Simulation summary

an As2O10Sr5(010) slab (space group P2_1, #4) was studied in r²SCAN (remark: perhaps lowered by a distortion), where its surface energy per unit area equals 0.60 J/m². Within r²SCAN+rVV10, an Al4BiSb3(312) slab (space group I-42m, #121) is found to have a surface energy per unit area of 0.81 J/m².